Calculated properties

Within HSE06@PBE, ordered Ga$_{0.5}$Al$_{0.5}$N (space group No. 31) is found to have a calculated energy band gap of 4.03 eV.